Computed values

HSE06+SOC predicts that the AlSb₀.₄₃₇₅As₀.₅₆₂₅/In₀.₂₅Ga₀.₇₅As₀.₈₁₂₅Sb₀.₁₈₇₅ heterojunction, (001) orientation, at the in-plane lattice constant of InP has a conduction band step from AlSb0.4375As0.5625 to In0.25Ga0.75As0.8125Sb0.1875 of -0.693 eV, a valence band step from In0.25Ga0.75As0.8125Sb0.1875 to AlSb0.4375As0.5625 of -0.301 eV, a calculated band gap E_g of AlSb0.4375As0.5625 of 1.553 eV and a calculated band gap E_g of In₀.₂₅Ga₀.₇₅As₀.₈₁₂₅Sb₀.₁₈₇₅ of 0.558 eV.
HSE06+SOC predicts that Al0.8125Ga0.1875Sb/InAs0.8125Sb0.1875 on InAs0.8125Sb0.1875(001) has a conduction band step from Al₀.₈₁₂₅Ga₀.₁₈₇₅Sb to InAs₀.₈₁₂₅Sb₀.₁₈₇₅ of -1.379 eV, a valence band step from InAs₀.₈₁₂₅Sb₀.₁₈₇₅ to Al₀.₈₁₂₅Ga₀.₁₈₇₅Sb of 0.064 eV, a calculated band gap E_g of Al₀.₈₁₂₅Ga₀.₁₈₇₅Sb of 1.423 eV and a calculated band gap E_g of InAs₀.₈₁₂₅Sb₀.₁₈₇₅ of 0.109 eV.
HSE06+SOC predicts that the Al0.375In0.625P/Al0.5625In0.4375As heterojunction, (001) orientation, at the in-plane lattice constant of Al0.375In0.625P has a conduction band step from Al0.375In0.625P to Al0.5625In0.4375As of -0.139 eV, a valence band step from Al0.5625In0.4375As to Al0.375In0.625P of -0.458 eV, a calculated band gap E_g of Al0.375In0.625P of 2.241 eV and a calculated band gap E_g of Al0.5625In0.4375As of 1.644 eV.
HSE06+SOC predicts that the Al₀.₅₆₂₅Ga₀.₄₃₇₅As₀.₆₂₅P₀.₀₆₂₅Sb₀.₃₁₂₅/Hg₀.₁₂₅Mg₀.₈₇₅S₀.₁₂₅Se₀.₈₇₅ heterojunction, (110) orientation, at the in-plane lattice constant of Hg₀.₄₃₇₅Cd₀.₅₆₂₅S (remark: this method failed a lab check: barrier for electrons) has a conduction band step from Al₀.₅₆₂₅Ga₀.₄₃₇₅As₀.₆₂₅P₀.₀₆₂₅Sb₀.₃₁₂₅ to Hg₀.₁₂₅Mg₀.₈₇₅S₀.₁₂₅Se₀.₈₇₅ of -0.326 eV.